- SiI adsorbed on CoSi(100) exposing both Co and Si atoms: r2SCAN+rVV10//rev-vdW-DF2 (remark: the same calculation in rev-vdW-DF2 missed its lab check; some starts fell apart, so it may be short-lived; the slab's lower magnetic state isn't used) formation energy (against SiH4(g), HI(g) and H2(g)) -2.08 eV
- a-InGaZnO (In:Ga:Zn = 5:1:3), O atom (neighbours Ga at 1.81 Å (which has 4 O), Zn at 1.93 Å (4 O), In at 2.08 Å (5 O); 2.86 Å from the defect) at an O vacancy holding one H (charge +1; as H on metal; the missing O was bonded to 2 In, 1 Ga and 1 Zn; nearest metals Ga at 2.0 Å, In at 2.3 Å, In at 2.5 Å, Zn at 2.5 Å and In at 3.4 Å): HSE06 on r2SCAN geometries (remark: such values missed their lab check; a learned potential made the glass) quadrupole coupling C_Q of ¹⁷O 4.74 MHz, field-gradient asymmetry η 0.29
- tetragonal perovskite PbTiO$_{3}$, Sn at the Ti position (Sn$_\text{Ti}$), chemical potentials referenced to the elemental phases: rev-vdW-DF2 with HSE06 band edges (remark: not checked against measurements) formation energy with Fermi level in mid gap 4.96 eV, most stable charge with Fermi level in mid gap 0.00 e
- lone Ni atom on a free-standing graphene membrane with a divacancy, 4 of its perimeter carbon atoms being replaced by O, at the site with the largest binding energy: r2SCAN+rVV10 distance from the sheet's mid-plane 0.31 Å, Bader charge of Ni 0.81 e, Hirshfeld moment of Ni 1.06 μB, net spin moment 1.98 μB, shortest Ni-C distance 1.83 Å, shortest Ni-O distance 1.94 Å
- beta-Si$_{3}$N$_{4}$, Pd at the Si position (Pd$_\text{Si}$), net spin moment: 2 μB for charge 0, 3 μB for charge -1: r2SCAN (remark: the spin is unsure; a lower electronic state was found; such values missed their lab check) emission width at 0 K (electron capture at charge 0) 0.49 eV
- gas-phase dissociative electron attachment e⁻ + GeMe(SiH3) → GeMe⁻ + SiH3: ωB97M-V//ωB97X-D3(BJ) (remark: not checked against measurements) thermochemical threshold energy at 0 K 1.69 eV
- gas-phase reaction PF5 → PF4 + F: PBE0-D3(BJ) P-F distance to the leaving ligand in the reactant 1.580 Å, total Wiberg-Mayer bond order to the leaving ligand 0.64, relaxed force constant of the bond that breaks 491 N/m, Bader charge on the leaving ligand in the reactant -0.80 e, electronic dissociation energy to unrelaxed fragments 572 kJ/mol
- gaseous SnMe3(SMe), name: (methanethiolato)trimethyltin: ωB97M-V without VV10//ωB97X-D3(BJ) (remark: not checked against measurements) mean static electronic polarizability 17.0 Å³
- single substitutional In impurity in the surface plane of Al(111): rev-vdW-DF2 height of In above the clean surface's top atoms 0.63 Å, displacement of In from the lattice site 0.63 Å, distance from In to the nearest Al 2.97 Å, Bader charge of In -0.22 e, largest displacement of a host atom 0.08 Å
- low-density amorphous structure of InGaZnO$_{4}$ at 5.24 grams per cubic centimetre, O atom (bonded to 1 In, 1 Ga and 1 Zn; 3.66 Å from the defect) at interstitial H (charge -1; as a hydroxyl; nearest metals Ga at 2.6 Å, In at 2.7 Å, In at 2.7 Å, In at 2.9 Å and Zn at 3.0 Å): r2SCAN (remark: not checked against measurements; a learned potential made the glass; metals trap two of the electrons, and in HSE06 such forms are almost never as stable as charge +1; includes a lasting rearrangement of the glass; without the cell's charged background, about 0.2 eV higher per unit of positive charge; with the core hole its sign may differ) initial-state O 1s binding-energy shift (relative to its element's mean in the defect-free film) 0.06 eV, initial-state O 1s binding-energy shift (relative to the same atom without the defect) -0.03 eV
- LiF (100) surface, reaction Li* + F* + 2 PMe3(g) → Li vacancy + LiF(PMe3)2(g) at a top Li atom (originally bonded to 5 F), simulation cell with a 1.18 nm² cross-section parallel to the surface: rev-vdW-DF2//r2SCAN+rVV10 (remark: not checked against measurements) overall reaction energy per atom removed 2.53 eV
- AlMe2(OiPr) adsorbed on amorphous HfO2 with 6.7 OH per nm², coverage 0.84 per nm², intact: rev-vdW-DF2//r2SCAN+rVV10 (remark: not checked against measurements; one small patch, and a learned potential made the glass; counts from the monomer, though the vapour can be largely dimers) adsorption energy (negative if bound) -2.25 eV
- a-InGaZnO (In:Ga:Zn = 2:1:1), O atom (neighbours In at 2.17 Å (which has 6 O), In at 2.18 Å (5 O), In at 2.19 Å (5 O), In at 2.24 Å (6 O)), quenched, defect-free, sample ID 3, 1 eV broadening applied, energy calibrant: measured ZnO peak: LAK with a full core hole on r2SCAN geometries (remark: such values missed their lab check; a learned potential made the glass) peak energy of the O K-edge absorption (5th of 5 peaks) 545.2 eV
- Cu$_{2}$O(100) (native Cu oxide model, 5.6 bridging OH/nm²) vs. a-SiO$_{2}$ (4.1 OH/nm²), initial uptake of dicarbonyl(cyclopentadienyl)cobalt with no inhibitor, gas-phase precursor at a pressure of 10 Pa: transition-state theory on optB88-vdW//r2SCAN+rVV10 (no better than guessing on published processes) (remark: r2SCAN+rVV10 missed its lab check on sticking probabilities; first steps on ideal surfaces, not a film's selectivity; one patch of a glass that a learned potential made; the slab has a lower form; this approach missed its lab check on selectivity; uptake on SiO2 may be too low; uptake on oxidised Cu may be too low) log10 of the uptake rate on oxidised Cu over that on SiO2 (150 °C) 3.1, log10 of the uptake rate on oxidised Cu over that on SiO2 (250 °C) 2.2, log10 of the uptake rate on oxidised Cu over that on SiO2 (350 °C) 1.6
- interstitial H in amorphous In-Ga-Zn oxide (In:Ga:Zn = 10:1:1), 177-atom sample no. 4, Fermi level at the conduction band minimum, against ½H2: HSE06 (relaxed in HSE06) (remark: a learned potential made the glass; the activation energy is too high, to judge by measurements) lowest formation energy plus long-range migration barrier (charge +1) -0.09 eV
- a-SiO$_{2}$ (4.1 OH/nm²), O atom (in C3H9O3Si; bonded to C and Si; accepting an H bond from O) of the adsorbed product of the step O-H* + SiPh(OMe)3 → O-Si(OMe)3* + C6H6, θ = 0.69 nm⁻²: PBEsol ΔSCF on r2SCAN+rVV10 geometries (remark: its lab check passed, but had no case like this; one small patch, and a learned potential made the glass; the surface is metastable, as it has a lower form; the product may have lower forms) core-level O 1s binding energy (from the vacuum level of the adsorbate-free surface, calibrated to one measured line) 538.61 eV, core-level O 1s binding-energy shift (relative to the substrate's own line) 0.45 eV
- wurtzite AlN with Sc on 16.7% of the cation sites, with the dopants filling whole columns along c, stress-free, Al40Sc8N48 cell, single domain: r2SCAN+rVV10 piezoelectric constant d33 9.7 pm/V, piezoelectric constant d31 -3.7 pm/V, piezoelectric constant d15 -2.6 pm/V, piezoelectric constant d33,f of a clamped film (along c) 6.70 pm/V
- gaseous BHI⁻, singlet, anion of: hydridoiodoboron: ωB97X-D3(BJ) harmonic wavenumber (mode 1 of 3 in ascending order) 330 cm-1, harmonic wavenumber (mode 2 of 3 in ascending order) 894 cm-1, harmonic wavenumber (mode 3 of 3 in ascending order) 2288 cm-1
- clean Rh(111) surface, C atom (bonded to 3 H and Si; one of 2 alike) of intact adsorbed SiMe2(NMe2)2, θ = 1.01 nm⁻²: PBEsol ΔSCF on r2SCAN+rVV10 geometries (remark: its lab check passed, but had no case like this; the hole is probably overscreened in this small cell) core-level C 1s binding energy (from the Fermi level, calibrated to one measured line) 284.39 eV
- a-InGaZnO (In:Ga:Zn = 1:3:6), O atom (bonded to 3 Ga and 1 Zn at 1.91 to 2.34 Å), pristine, quenched model 1: r2SCAN with semicore states (remark: such values missed their lab check; a learned potential made the glass) quadrupole coupling C_Q of ¹⁷O -2.46 MHz
- reaction CH$_{3}$C(CH$_{2}$)CCH* → CH$_{2}$C(CH$_{2}$)CCH* + H* on Ru/Si-terminated CsCl-type RuSi(110): harmonic transition-state theory on optB88-vdW//rev-vdW-DF2 (remark: the same calculation in rev-vdW-DF2 missed its lab check on barriers) log10 of the forward rate constant in s⁻¹ (200 °C) 0.8, log10 of the forward rate constant in s⁻¹ (300 °C) 2.9, log10 of the forward rate constant in s⁻¹ (400 °C) 4.5, log10 of the backward rate constant in s⁻¹ (300 °C, per site at unit coverages) 8.0, log10 of the reaction probability per collision from the gas (300 °C) 0.0
- a free-standing (0001) film of 6 cation layers cut from layered hexagonal (P63/mmc) AlN, indexed on a 3.3 × 3.3 × 4.1 Å cell, bare: r2SCAN+rVV10 (remark: this method missed its lab check) change from the bulk in the spacing between cation layers 1 and 2 (counted from the surface, mean of both faces) -2.9 %, change from the bulk in the spacing between cation layers 2 and 3 (counted from the surface, mean of both faces) 0.6 %, change from the bulk in the spacing between cation layers 3 and 4 (counted from the surface, mean of both faces) -0.1 %
- TiN(111), with a full layer of NH in the places of the next N, band of the antisymmetric Ti-N stretch of NH bonded to three Ti (mixed with the skeletal bend at NH bonded to three Ti; 6 modes per cell), cell covering 0.9 square nanometres: PBEsol (remark: not checked against measurements; an idealized termination; less sure, as it couples to atoms that were held) infrared intensity (per cell, field normal to the surface) 0.0 km/mol
- TiSi$_{2}$ (P6$_{2}$22, No. 180), glide on (01$\bar{1}$0) with slip vector 1/3[2$\bar{1}$$\bar{1}$0], slip between atomic layers separated by 0.66 Å: LDA on r2SCAN geometries (remark: not checked against measurements) unstable stacking fault energy (relaxed only along the normal) 2332 mJ/m²